Calculated properties

| crystal | space group | case | functional | remark | calculated smallest direct gap [eV] |
|---|---|---|---|---|---|
| Mg₂BeCd₃Te₆ | P3m1 | -1.5% (0001) biaxial strain, out-of-plane dimension fixed | r2SCANh | - | 2.179 |
| SiCl₃ | R-3 | strained +2.25% in shear between [1-100] and [11-20] | DFT-LDA | doubtful: the k-points may have missed a band edge, or a crossing of bands | 5.017 |
| K₄Ta₃NbO₁₂ | Im-3m | +2% (111) biaxial strain, out-of-plane dimension fixed | HSE12 | - | 3.616 |
| SrMgO₄ | C2 | - | r2SCAN meta-GGA | - | 3.940 |